amorphous In-Ga-Zn-O (In:Ga:Zn = 3:1:2), Zn atom (neighbours O at 1.88, 1.93, 1.99 and 2.11 Å; nearest metal Ga at 3.14 Å; 2.43 Å from the defect) at interstitial H (charge +1; as a hydroxyl; nearest metals Zn at 2.4 Å, In at 2.5 Å, Zn at 2.7 Å, In at 2.8 Å and Ga at 2.8 Å) by HSE06 ΔSCF on r²SCAN geometries (remark: not checked against measurements; a learned potential made the glass; without the cell's charged background, about 0.2 eV higher per unit of positive charge) -> Zn 2p chemical shift in binding energy, referenced to the average of all Zn sites in the defect-free film 0.44 eV
amorphous In-Ga-Zn-O (In:Ga:Zn = 1:1:4), Zn atom (neighbours O at 1.97, 2.04, 2.06 and 2.37 Å; H at 1.78 Å; nearest metal Zn at 2.98 Å; 1.78 Å from the defect) at an O vacancy holding two H (charge +2; as one H on metal and a hydroxyl; the missing O was bonded to 2 In and 2 Zn; nearest metals In at 1.9 Å, Zn at 2.1 Å, Zn at 2.2 Å, Ga at 3.1 Å and In at 3.2 Å) by r²SCAN ΔSCF (remark: not checked against measurements; a learned potential made the glass; without the cell's charged background, about 0.2 eV higher per unit of positive charge) -> Zn 2p chemical shift in binding energy, referenced to the average of all Zn sites in the defect-free film 0.55 eV
amorphous In-Ga-Zn-O (In:Ga:Zn = 2:1:3), Zn atom (neighbours O at 1.89, 1.94, 1.97 and 2.05 Å; nearest metal Zn at 2.73 Å; 2.72 Å from the defect) at interstitial H (charge +1; as a hydroxyl; nearest metals Ga at 2.4 Å, In at 2.5 Å, Zn at 2.6 Å, Zn at 2.7 Å and In at 3.2 Å) by r²SCAN ΔSCF (remark: not checked against measurements; a learned potential made the glass; includes a lasting rearrangement of the glass; without the cell's charged background, about 0.2 eV higher per unit of positive charge) -> Zn 2p chemical shift in binding energy, referenced to the average of all Zn sites in the defect-free film 0.16 eV
amorphous Ga-Zn mixed oxide with a molar Ga-to-Zn ratio of 1:2, Zn atom (neighbours O at 1.89, 1.92, 2.01 and 2.04 Å; nearest metal Zn at 3.01 Å; 2.33 Å from the defect) at interstitial H (charge +1; as a hydroxyl; nearest metals Zn at 2.3 Å, Zn at 2.4 Å, Ga at 2.5 Å, Zn at 2.5 Å and Zn at 2.5 Å) by HSE06 ΔSCF on r²SCAN geometries (remark: not checked against measurements; a learned potential made the glass; without the cell's charged background, about 0.2 eV higher per unit of positive charge) -> Zn 2p chemical shift in binding energy, referenced to the average of all Zn sites in the defect-free film 0.29 eV
amorphous In-Zn mixed oxide with a molar In-to-Zn ratio of 2:1, Zn atom (neighbours O at 1.97, 2.00 and 2.03 Å; H at 1.62 Å; nearest metal Zn at 2.70 Å; 1.62 Å from the defect) at an O vacancy holding one H (charge -1; as H on metal; the missing O was bonded to 2 In and 2 Zn; nearest metals Zn at 2.1 Å, Zn at 2.2 Å, In at 2.5 Å, In at 2.5 Å and In at 3.2 Å) by r²SCAN ΔSCF (remark: not checked against measurements; a learned potential made the glass; the structure isn't a minimum in HSE06; it may ionize in a larger cell; metals trap two of the electrons, and in HSE06 such forms are almost never as stable as charge +1; includes a lasting rearrangement of the glass; without the cell's charged background, about 0.2 eV higher per unit of positive charge) -> Zn 2p chemical shift in binding energy, referenced to the average of all Zn sites in the defect-free film 0.40 eV
amorphous In-Zn oxide (In:Zn = 1:2), nearest metal to an H on metal at an O vacancy holding two H (charge +2) by LAK ΔSCF on r²SCAN geometries (remark: not checked against measurements; a learned potential made the glass; without the cell's charged background, about 0.2 eV higher per unit of positive charge) -> avg. ΔBE(Zn 2p) (6 Zn sites, vs. mean Zn BE of the defect-free film) 0.44 eV, minimum Zn 2p core-level binding-energy shift over 6 Zn sites (relative to the Zn mean in the defect-free film) 0.32 eV, shift in Zn 2p core-electron binding energy (ΔCEBE) from the Zn average of the film without defects, maximum of 6 zinc sites 0.64 eV
amorphous InGa₃Zn₂O₈ with an amorphous HfO₂ overlayer, Zn atom (bonded to 4 O at 1.94 to 2.09 Å; 4.7 Å from the defect's centre; 0.5 Å into the amorphous InGa3Zn2O8 from the interface) at an O vacancy with added H (charge +3; 4.2 Å into the amorphous InGa3Zn2O8 from the interface) in a stack by HSE06 ΔSCF (remark: atoms' shifts narrowly missed their lab check; one small model of the interface; includes a wider rearrangement of the stack; atoms move off their sites; the passivant doesn't stay bonded at the defect) -> E_B(Zn 2p, with defect) − E_B(Zn 2p, same atom without defect) 0.27 eV
a-InGaZnO₄ (low density, 5.53 g/cc), metal atom (of those within 4 Å) whose 1s level changes most at interstitial H (charge +1) by LAK ΔSCF on r²SCAN geometries (remark: not checked against measurements; a learned potential made the glass; without the cell's charged background, about 0.2 eV higher per unit of positive charge; some sites aren't minima in HSE06; some sites include a lasting rearrangement of the glass) -> avg. ΔBE(Zn 2p) (13 Zn sites, vs. mean Zn BE of the defect-free film) 0.33 eV, minimum Zn 2p core-level binding-energy shift over 13 Zn sites (relative to the Zn mean in the defect-free film) -0.29 eV, shift in Zn 2p core-electron binding energy (ΔCEBE) from the Zn average of the film without defects, maximum of 13 zinc sites 0.67 eV
amorphous In-Zn mixed oxide with a molar In-to-Zn ratio of 1:3, Zn atom (neighbours O at 1.95, 1.99 and 2.07 Å; H at 1.62 Å; nearest metal Zn at 2.74 Å; 1.62 Å from the defect) at an O vacancy with one H 3.2 Å away (charge -1; as H on metal; the missing O was bonded to 4 Zn; the metals nearest to the vacant site are Zn at 1.5 Å, Zn at 1.6 Å, Zn at 2.0 Å, Zn at 2.7 Å and Zn at 3.2 Å) by r²SCAN ΔSCF (remark: not checked against measurements; a learned potential made the glass; it may ionize in a larger cell; metals trap two of the electrons, and in HSE06 such forms are almost never as stable as charge +1; without the cell's charged background, about 0.2 eV higher per unit of positive charge) -> Zn 2p chemical shift in binding energy, referenced to the average of all Zn sites in the defect-free film 0.19 eV
amorphous In-Ga-Zn-O (In:Ga:Zn = 2:1:2), Zn atom (neighbours O at 1.87, 1.94, 1.99 and 2.23 Å; nearest metal Zn at 2.62 Å), defect-free, melt-quenched sample 5 by HSE06 ΔSCF on r²SCAN geometries (remark: not checked against measurements; a learned potential made the glass) -> Zn 2p chemical shift in binding energy, referenced to the average of all Zn sites in the defect-free film 0.27 eV
amorphous Ga-Zn mixed oxide with a molar Ga-to-Zn ratio of 1:5, Zn atom (with a share of the trapped electrons; neighbours O at 1.89 and 2.11 Å; nearest metal Zn at 2.40 Å; 4.18 Å from the defect) at interstitial H (charge -1; as a hydroxyl; nearest metals Zn at 2.3 Å, Zn at 2.3 Å, Ga at 2.4 Å, Zn at 2.4 Å and Zn at 2.6 Å) by r²SCAN ΔSCF (remark: not checked against measurements; a learned potential made the glass; it may ionize in a larger cell; metals trap two of the electrons, and in HSE06 such forms are almost never as stable as charge +1; without the cell's charged background, about 0.2 eV higher per unit of positive charge) -> Zn 2p chemical shift in binding energy, referenced to the average of all Zn sites in the defect-free film -0.32 eV
amorphous In-Zn mixed oxide with a molar In-to-Zn ratio of 1:5, Zn atom (neighbours O at 1.88, 1.93, 2.04 and 2.09 Å; nearest metal Zn at 2.81 Å), defect-free, melt-quenched sample 5 by LAK ΔSCF on r²SCAN geometries (remark: not checked against measurements; a learned potential made the glass) -> Zn 2p chemical shift in binding energy, referenced to the average of all Zn sites in the defect-free film 0.24 eV